Formula & Space group & Case & Functional & Remark & Relative energy E$_{rel}$ (FM-initialized state taken as zero) [meV per Ni atom] \\
\hline
fcc Ni & - & (001)-layered antiferromagnetic order & DFT-PBE & doubtful: it includes the strain energy of another functional's geometry & 58.34 \\
rhombohedral Ni$_3$SO$_6$ & R3, #146 & (10$\bar{1}$0)-layered antiferromagnetic order & PBEsol+U & doubtful: it includes the strain energy of another functional's geometry & 44.95 \\
orthorhombic NiSrO$_2$ & Cmcm, #63 & spin-restricted & DFT-PBEsol & - & 14.49 \\